Calculated properties

With r2SCAN meta-GGA, we obtain for KAcF4 [P4/mmm] a density of 5.17 g/cm³, an energy above competing phases of 18 meV/atom and a cohesive energy of 5.35 eV/atom.

With r2SCAN meta-GGA, we obtain for Ba2SrTeO6 [C2/m] a volume of 15.9 Å³ per atom.

Calculations on In2ZrI6 [P21/c] with r²SCAN+rVV10 yield a volume of 39.0 Å³ per atom.

With HSE06 hybrid DFT, we obtain for AlOI [Pmmn] a computed least direct gap of 3.09 eV and a computed band gap with spin-orbit coupling of 3.07 eV.

With r²SCAN+U, we obtain for Li6Mn5O12 [C2] a net magnetic moment of 0.13 μB per atom.

With DFT (PBE), we obtain for KSmTe2 [R-3m] a density of 4.94 g/cm³ and an energy above competing phases of -127 meV/atom.

With r²SCAN+U, we obtain for Be2MnO3 [Cmc21] a largest atomic moment of 4.09 μB, a magnetisation of 0.00 T and a lead of parallel spins over the best other order of -56.6 meV per magnetic atom.

Calculations on Rb2CrVCl6 [C2/m] (element: V) with PBEsol+U+V yield a mean U by linear response of 5.20 eV, a mean V to the ligands by linear response of 0.22 eV and a d share of the valence-band top by PBEsol+U+V of 41 %.

With r2SCAN meta-GGA, we obtain for Pa2Ir2In [P4/mbm] a density of 14.94 g/cm³, an energy above competing phases of -96 meV/atom, a cohesive energy of 6.76 eV/atom and a states at Fermi level of 1.03 per eV per atom.

Calculations on NaN3 [C2/m] with r2SCAN meta-GGA yield a volume of 14.0 Å³ per atom.

With r2SCAN meta-GGA, we obtain for K3NaH4 [Pm-3m] a formation energy of -0.25 eV per atom.

With r2SCAN meta-GGA, we obtain for tetragonal NbRu a net magnetic moment of 0.00 μB per atom.